DFT results

r2SCAN run on Ta2Pd9Ag [P4/mmm] finished: Vzz(Ta) = -1.12 ×10²¹ V/m², tantalum electric field gradient (EFG) asymmetry parameter = 0.00, Ta quadrupolar coupling magnitude = 86.1 MHz, highest ν_NQR(Ta) = 18.4 MHz, Vzz(Ag) = 2.17 ×10²¹ V/m², silver electric field gradient (EFG) asymmetry parameter = 0.00
r²SCAN+rVV10 shifted to the HSE06 gap run on ordered Hg0.5Zn0.5Se [Pna21] finished: na(589 nm) = 2.86, RI at 589 nm (along b) = 2.92, refractive index along the c axis at 589 nm = 2.94
r2SCAN run on Y3Sc2Ge3 [P63/mcm] finished: Js = 0.045 T, spin polarization at the Fermi level = 19 %
r2SCAN run on YAgIn [Pnma] finished: unscreened Drude plasma energy = 3.77 eV, lowest principal unscreened plasma frequency = 3.36 eV, lowest plasmon excitation energy = 11.75 eV, plasmonic quality factor −ε1/ε2 at 633 nm = 0.31, solar absorptivity of the opaque material = 44 %, visible light transmission (VLT) through a 10 nm film = 41 %
r2SCAN run on Mn2Co2RhIrAl2 [P-4m2] finished: imaginary part of the dielectric constant due to interband transitions at 0.5 eV = 63, imaginary part of the dielectric constant due to interband transitions at 0.75 eV = 33, imaginary part of the dielectric constant due to interband transitions at 1 eV = 19, imaginary part of the dielectric constant due to interband transitions at 1.25 eV = 21, imaginary part of the dielectric constant due to interband transitions at 1.5 eV = 18, imaginary part of the dielectric constant due to interband transitions at 2 eV = 18
r²SCAN+rVV10 run on C9H10ClNO [P-1] finished: H–N nearest-neighbor distance = 1.04 Å, C–H nearest-neighbor distance = 1.08 Å, C–O nearest-neighbor distance = 1.28 Å, C–N nearest-neighbor distance = 1.31 Å, NN C–C separation = 1.37 Å, C–Cl nearest-neighbor distance = 1.74 Å
r2SCAN run on TiTa5 [Cmmm] finished: Ti-projected spin moment magnitude from a calculation with spin-orbit coupling = 0.51 Bohr magnetons
r2SCAN run on In8Ga [I4/mmm] finished: NN In–In separation = 3.20 Å, In–Ga nearest-neighbor distance = 3.22 Å